First-principles data

diamond cubic Si, Co substitutional, net charge -1 e by r²SCAN (remark: rough, as its electronic state depends on the k-points; its structure depends on the supercell's size) => displacement of Co from the lattice site 0.26 Å